First-principles data

ordered Hg0.2Zn0.8Te (space group R3m), ε = +3% along [1-100], all other strain components zero; hybrid DFT (HSE06); lowest optical phonon frequency at Γ (imaginary shown as negative): 23.77 cm-1
ordered Cd0.75Zn0.25Se0.75Te0.25 (space group P3m1); PET-MAD-S 1.6 (machine-learned potential); lowest optical phonon frequency at Γ (imaginary shown as negative): 25.46 cm-1; κl,avg (300 K): 6.012 W m⁻¹ K⁻¹; κph(300 K) perpendicular to the c axis: 6.447 W m⁻¹ K⁻¹; c-axis lattice thermal conductivity at room temperature: 5.143 W m⁻¹ K⁻¹; isotropic average of the lattice thermal conductivity tensor at room temperature in the absence of isotopic disorder: 6.136 W m⁻¹ K⁻¹
ordered Al0.6Ga0.4As (space group Imm2); PBE0; lowest optical phonon frequency at Γ (imaginary shown as negative): 68.61 cm-1
ordered MoS0.75Se0.25Te (space group P3m1), -1.6% biaxial strain parallel to (0001); rVV10; lowest optical phonon frequency at Γ (imaginary shown as negative): 15.29 cm-1
Ga2In2BN5 (space group Imm2); DFT (r2SCAN); lowest optical phonon frequency at Γ (imaginary shown as negative): -322.8 cm-1
Au-Cu compound Au3Cu5 (space group Cmmm), at 6 gigapascals; DFT-PBEsol; lowest optical phonon frequency at Γ (imaginary shown as negative): 67.66 cm-1
MgV2O6 (space group C2/m), +1.6% biaxial strain in the (001) plane; DFT-PBEsol (remark: doubtful: this method may have relaxed the cell to another structure than the given one); lowest optical phonon frequency at Γ (imaginary shown as negative): 76.51 cm-1; relative permittivity εr (electronic contribution, averaged over directions): 4.052
chalcopyrite silver indium ditelluride; DFT (r2SCAN); lowest optical phonon frequency at Γ (imaginary shown as negative): 29.08 cm-1
hafnium tin sulfide (HfSnS4) (space group Cmmm); DFT-PBEsol; lowest optical phonon frequency at Γ (imaginary shown as negative): -68.09 cm-1
FeCr2S4 (space group C2/m), at 3 GPa; PET-OMat-S (machine-learned potential); lowest optical phonon frequency at Γ (imaginary shown as negative): 134.1 cm-1
rubidium bismuth selenide (Rb3BiSe4) (space group I-43m); DFT-PBEsol; lowest optical phonon frequency at Γ (imaginary shown as negative): 40.97 cm-1; birefringence (ne − no): 0.000
CdZn3S4 (space group P-4m2); DFT (r2SCAN); lowest optical phonon frequency at Γ (imaginary shown as negative): 55.63 cm-1; relative permittivity εr (electronic contribution, averaged over directions): 5.478; static refractive index n(0) averaged over directions: 2.341; birefringence (ne − no): 0.015
ZrZnAl2 (space group P4/mmm), on the lattice of ZrAuAl2; hybrid DFT (HSE06); lowest optical phonon frequency at Γ (imaginary shown as negative): 141.6 cm-1
SnSi2Ge3 (space group Cm), +2% biaxial strain parallel to (001); GFN1-xTB (tight binding); lowest optical phonon frequency at Γ (imaginary shown as negative): 56.02 cm-1
In8P7As (space group P3m1); DFT-PBEsol; lowest optical phonon frequency at Γ (imaginary shown as negative): 25.36 cm-1; κl,avg (300 K): 32.21 W m⁻¹ K⁻¹; κph(300 K) perpendicular to the c axis: 35.06 W m⁻¹ K⁻¹; c-axis lattice thermal conductivity at room temperature: 26.49 W m⁻¹ K⁻¹; isotropic average of the lattice thermal conductivity tensor at room temperature in the absence of isotopic disorder: 32.35 W m⁻¹ K⁻¹
strontium calcium zinc sulfide (SrCaZnS3) (space group C2/c); DFT-PBEsol; lowest optical phonon frequency at Γ (imaginary shown as negative): -139.1 cm-1; relative permittivity εr (electronic contribution, averaged over directions): 6.363; static refractive index n(0) averaged over directions: 2.522
ordered In0.2Al0.8Sb0.2As0.8 (space group R3m), -0.5% biaxial strain parallel to (11-20); DFT-PBEsol; lowest optical phonon frequency at Γ (imaginary shown as negative): 36.15 cm-1
Ti-Au-Ni-Al compound Ti2AuNi3Al2 (space group P-4m2); MACE-MPA-0 (machine-learned potential); lowest optical phonon frequency at Γ (imaginary shown as negative): 43.40 cm-1
SnTi3C2Ge2 (space group Pmm2); SevenNet-0 (machine-learned potential) (remark: doubtful: it relaxed to a cell whose proportions differ from the given one's by over 8%); lowest optical phonon frequency at Γ (imaginary shown as negative): -45.63 cm-1
ordered BeS0.2Te0.8 (space group R3m), (10-10) in-plane biaxial strain of +2%, no out-of-plane cell relaxation; hybrid DFT (HSE06); lowest optical phonon frequency at Γ (imaginary shown as negative): 49.31 cm-1
nickel platinum nitride (Ni3PtN) (space group Pm-3m); MACE-MPA-0 (machine-learned potential); lowest optical phonon frequency at Γ (imaginary shown as negative): 103.3 cm-1
ordered HgSn0.5Ge0.5P2 (space group I-4); vdW-DF-C09; lowest optical phonon frequency at Γ (imaginary shown as negative): 38.85 cm-1
dimagnesium silicate (Mg2SiO4) (space group P-3m1), +2.4% strain applied along the [1-100] axis; DFT (r2SCAN); lowest optical phonon frequency at Γ (imaginary shown as negative): 154.7 cm-1; relative permittivity εr (electronic contribution, averaged over directions): 2.705; static refractive index n(0) averaged over directions: 1.645 [measured: unstrained Mg2SiO4 (forsterite, Pnma): refractive index = 1.63 (at 589 nm, single listed value)]
ordered Ta0.5Nb1.5Ni (space group Amm2), (100) in-plane biaxial strain of -2.4%, no out-of-plane cell relaxation; PET-MAD-S 1.6 (machine-learned potential); lowest optical phonon frequency at Γ (imaginary shown as negative): 111.5 cm-1